DFT results

crystal; symmetry; case; functional; remark; result
MoS2; P63/mmc; cleavage on the (0001) plane, 2H polytype, cut between atomic planes 3.10 Å apart, with S outermost on both sides; optB88-vdW on rescaled r2SCAN+rVV10 geometries; not checked against measurements; "relaxed cleavage energy (sum over both faces, 1×1 cell) 0.418 J m-2; unrelaxed cleavage energy (total for both faces) 0.418 J m-2; critical cleavage stress σ_c (rigid blocks, estimated at the separation where the r2SCAN+rVV10 stress peaks) 1.92 GPa"
first intermediate in the aqueous cleavage of the Si-O bond of SiF3-OAs(OH)2 (a cluster model of arsenic-doped oxide) by OH⁻; -; "3 further explicit waters, etchant at 1 mol/L, associative path; at this point: adduct"; B3LYP-D4/C-PCM; -; length of the Si–O bond to the leaving group 1.666 Å
GeCl4 on Ir(111) with one fcc-hollow O per four surface Ir atoms in a (2×2) arrangement; -; coverage 0.98 per nm², reacted: split into GeCl (on Ir) and 3 × Cl (on Ir), 3 Ge-Cl bonds opened; vdW-DF2; "not checked against measurements; other products may be lower"; adsorption energy of the reacted state relative to the gas-phase molecule (negative if exothermic) -1.45 eV
scandium-doped ZrO2 in the polar Pca2_1 phase, Sc on 18.8% of cation sites with compensating V_O on 4.69% of O sites; -; zero pressure, one Zr26Sc6O61 SQS; r2SCAN+rVV10; a more distorted form of the stress-free polar phase is lower; "mean Born dynamical charge of Sc 3.89 e; mean Born dynamical charge of Zr 5.30 e; mean Born dynamical charge of O -2.64 e"
SiF* → F* + Si* on Co/Si-terminated CoSi(100); -; -; rev-vdW-DF2; not checked against measurements; reaction energy with each species adsorbed separately 0.09 eV
gaseous MoCl; -; name: molybdenum monochloride; ωB97M-V//ωB97X-D3(BJ); not checked against measurements; "IE_v 8.03 eV; IP_ad 7.99 eV; E(neutral) − E(anion) with both at the neutral equilibrium geometry 0.92 eV"
the reaction cyclo[CH2CH2CH2CH2CHCH]* → cyclo[CH2CH2CH2CHCHCH]* + H* on Al-terminated RuAl(100); -; -; optB88-vdW//rev-vdW-DF2; not checked against measurements; reaction energy with each species adsorbed separately -0.10 eV
C2H2(a) → CHC(a) + H(a) on the Si-terminated (10-12) face of TaSi2; -; -; rev-vdW-DF2; this method missed its lab check; "forward activation barrier from the adsorbed reactant 0.88 eV; transition-state energy referenced to the vapor-phase reactant -1.75 eV"
Ba-doped tetragonal (P42/nmc) HfO2 with Ba on 6.25% of cation sites and compensating vacancies on 3.12% of O sites; -; lattice-matched to the polar phase's (001) plane under +2% biaxial strain, own minimum-energy orientation, cation disorder from a single Hf30Ba2O62 SQS; r2SCAN+rVV10; the tetragonal cell is distorted, and is tetragonal only on average; "effective coordination number around Ba 7.4; mean interatomic distance from Ba to its bonded neighbors 2.638 Å; effective coordination number around Hf 6.3; mean interatomic distance from Hf to its bonded neighbors 2.128 Å; effective coordination number around O 3.1; mean interatomic distance from O to its bonded neighbors 2.134 Å"
amorphous InGaZnO4; -; O atom (neighbours Ga at 1.81 Å (which has 4 O), Ga at 1.94 Å (5 O), In at 2.07 Å (5 O)), melt-quench model no. 6, without defects, 1 eV smearing, energy calibration from the experimental ZnO peak position; r2SCAN with a full core hole; "not checked against measurements; a learned potential made the glass"; "absolute height of the 1st of 4 peaks in the oxygen K-edge absorption spectrum 1.08 Mb; σ_peak (O K-edge, 2nd of 4 peaks) 0.69 Mb; oxygen K-edge X-ray absorption cross section at peak 3 of 4 0.77 Mb; σ_abs at the 4th of 4 O K-edge maxima 0.57 Mb"
zinc-blende InP; F-43m; interstitial P, charge 0, spin 1/2, about Cs symmetry, nucleus: P with 4 In at 2.52 to 2.56 Å, 4.16 Å from the atom with the most spin, mean of 2 alike; DD-PBE0 on HSE06 geometries; -; atomic spin population (Voronoi partitioning) 0.011 electrons
V2N; P-31m; dissolved Al, rich limits set by the pure elements or spontaneous vacancies, ignoring other compounds; DFT-r2SCAN; this method missed its lab check; "equilibrium activation energy for diffusion by the V vacancy mechanism, relative to its most stable site (V-rich limit) 5.25 eV; activation energy for V-vacancy-mediated diffusion at equilibrium under N-rich conditions, referenced to the most stable site 3.61 eV"